Calculated properties

| Formula | System | Functional | Remark | (0/-1) charge transition level above the VBM of 4H-SiC [eV] | (0/-2) charge transition level above the VBM of 4H-SiC [eV] | (-1/-2) charge transition level above the VBM of 4H-SiC [eV] |
|---|---|---|---|---|---|---|
| O_i near the SiO$_{2}$/4H-SiC(11$\bar{2}$0) interface | 1.4 Å into the 4H-SiC from interface 1, bonded to 2 Si at charge +2, bonded to 3 Si at charge -2 | r2SCAN | one site in one model; one charge is only metastable; includes a wider rearrangement of the stack; the defect moves or rebonds away from this site; the same calculation in HSE06 missed its lab check | 3.20 | 3.08 | 2.96 |